DFT results

Within r2SCAN+rVV10, Rb8O5 (space group C2/m) is found to have an O 2p contribution to N(EF) in states per eV per O atom of 1.49.
Within r2SCAN+U, CeBr3 (space group P63/m) is found to have an effective valence band density of states (300 K) of 1.8e+21 per cm³, an energy separation to the next valence band of the same spin of 0.00 eV and a separation of the valence-band edges of the two spin channels of 0.59 eV.
Within DFT-r2SCAN, Al2Sr4TlO9 (space group I4/mmm) is found to have an absorptive part of the interband relative permittivity at 0.5 eV of 2.1, an absorptive part of the interband relative permittivity at 0.75 eV of 1.0, an absorptive part of the interband relative permittivity at 1 eV of 1.4, an absorptive part of the interband relative permittivity at 1.25 eV of 0.82, an absorptive part of the interband relative permittivity at 1.5 eV of 0.33 and an absorptive part of the interband relative permittivity at 2 eV of 1.5.
Within DFT-r2SCAN, Bi2Ni3 (space group Ibam) is found to have an absorptive part of the interband relative permittivity at 3 eV of 11 and an absorptive part of the interband relative permittivity at 5 eV of 7.1.
Within DFT-r2SCAN, Ag6MnMg5 (space group Immm) is found to have a largest spin magnetic moment in an atom-centered sphere of 4.30 μB.
NiCuRb2Cl6 (space group I4/mmm) was studied in r2SCAN+U, where its shortest Ni–Cl distance equals 2.30 Å, its shortest Cu–Cl distance equals 2.31 Å and its shortest Rb–Cl distance equals 3.41 Å.
NiSb3P6O24 (space group R3) was studied in r2SCAN+U, where its electron DOS effective mass equals 9.5 mₑ, its 300 K effective density of conduction-band states NC equals 7.4e+20 per cm³, its gap to the next-higher conduction band in the same spin channel equals 1.69 eV, its energy of the opposite-spin conduction band minimum above the CBM equals 2.68 eV, its hole effective mass equals 24 mₑ and its valence-band density-of-states effective mass equals 18 mₑ.
AlGa2Rh4Y (space group R-3m) was studied in DFT-r2SCAN, where its bulk modulus K equals 155 GPa.
Within DFT-r2SCAN, IrCoMg2P2 (space group Ibam) is found to have a Co-site μ_spin magnitude (incl. SOC) of 0.98 μB.
SnMn2Te4 (space group Pnma) was studied in r2SCAN+rVV10, where its mean Mn Bader volume equals 14.4 Å3, its mean Sn Bader volume equals 25.4 Å3 and its mean Te Bader volume equals 39.5 Å3.
Within DFT-r2SCAN, Sn12YCa3 (space group P4/mmm) is found to have a Ca 3d contribution to N(EF) in states per eV per Ca atom of 0.24, an Y 4d contribution to N(EF) in states per eV per Y atom of 0.47, a Sn 5s contribution to N(EF) in states per eV per Sn atom of 0.050 and a Sn 5p contribution to N(EF) in states per eV per Sn atom of 0.32.
Cu2SbBr6 (space group C2/m) was studied in r2SCAN+rVV10, where its magnetic moment at the Cu site equals 0.30 μB.